DFT-HSE06 run on tetragonal Ca4GaP (space group P4/mmm, tetragonal) finished: average DOS within approximately ±0.4 eV of the Fermi level = 0.302 states/eV per atom, VRH shear modulus G = 22.21 GPa, Young's modulus E in the Hill approximation = 55.10 GPa, elastic stiffness c11 = 63.85 GPa, elastic stiffness c12 = 33.49 GPa, elastic stiffness c13 = 10.50 GPa
HISS run on trigonal Hf2ZrC3 (space group P-3m1, trigonal) finished: average DOS within approximately ±0.4 eV of the Fermi level = 0.094 states/eV per atom
DFT-HSE06 run on monoclinic MoSi2O6 (space group C2/c, monoclinic), point defect Si(Mo)⁰, 36-atom simulation cell finished: average DOS within approximately ±0.4 eV of the Fermi level = 0.046 states/eV per atom
rev-vdW-DF2 run on trigonal HfPdIn (space group P31m, trigonal), point defect Pb(In), on 1 of 9 sublattice sites finished: average DOS within approximately ±0.4 eV of the Fermi level = 0.488 states/eV per atom
HSEsol run on trigonal YGaGe (space group P3m1, trigonal), point defect V(Ge)⁰, 24-atom simulation cell finished: average DOS within approximately ±0.4 eV of the Fermi level = 0.285 states/eV per atom
DFT-HSE06 run on Sr2Cu4GeAs3 (space group C222), Hf substituting for Sr, 1 in 6 finished: average DOS within approximately ±0.4 eV of the Fermi level = 0.155 states/eV per atom
OFR2 run on orthorhombic MoWCrPdN (space group Pmmm, orthorhombic) finished: average DOS within approximately ±0.4 eV of the Fermi level = 0.940 states/eV per atom
DFT-r2SCAN run on cubic CoPtZn2 (space group Fm-3m, cubic), point defect Ga(Zn), on 1 of 16 sublattice sites (remark: doubtful) finished: average DOS within approximately ±0.4 eV of the Fermi level = 0.473 states/eV per atom
DFT-PBEsol run on Hf2CSb (space group P63/mmc), neutral Hf-on-Sb antisite, 32-atom cell finished: average DOS within approximately ±0.4 eV of the Fermi level = 0.515 states/eV per atom
DFT (LDA) run on cubic Sn3CdS4 (space group Pm-3m, cubic) finished: average DOS within approximately ±0.4 eV of the Fermi level = 0.164 states/eV per atom
DFT-HSE06 run on LaCu3 (space group P63/mmc) finished: average DOS within approximately ±0.4 eV of the Fermi level = 0.443 states/eV per atom, highest zone-center phonon frequency of the computed cell = 197.1 cm^-1
DFT-HSE06 run on tetragonal V6MoFe (space group P4/mmm, tetragonal), point defect Fe(V)⁰ (site 2 of 3), 32-atom simulation cell finished: average DOS within approximately ±0.4 eV of the Fermi level = 0.694 states/eV per atom